DFT results

| Formula | Space group | Theory | Result |
|---|---|---|---|
| CuAgAl2S3Te | Cm, #8 | GGA-PBEsol | calculated Eg 0.92 eV |
| ordered ZnS0.5Te0.5 | I-42d, #122 | MACE-MPA-0 (machine-learned potential) | C44 36.91 GPa; polycrystalline Poisson's ratio ν (Hill average) 0.291; longitudinal sound velocity vl (polycrystalline) 4.210 km/s; polycrystalline transverse sound velocity 2.284 km/s; Debye temperature from elastic constants 261.3 K |